Calculated properties

molybdenum disulfide (R3̄m) / rVV10 / elastic constant C13 21.05 GPa / elastic constant C33 66.03 GPa / elastic constant C44 14.92 GPa / Poisson's ratio (Hill) 0.214
Sn₃Cd₃Se₅Te (P3m1), keeping the Sn₃Ge₃Se₅Te lattice / PBEsol / mean nearest-neighbour distance 2.872 Å / Cd-site bond length averaged over the 6 nearest neighbours 2.850 Å
Hg₆TeS₃Se₂, 2D sheet, biaxial in-plane strain ε = +1.6% / SCAN / hole eff. mass (directional harmonic avg.) 0.245 m_e
Li2SnI4 (P-1), C2/m order / PBEsol / computed band gap 1.78 eV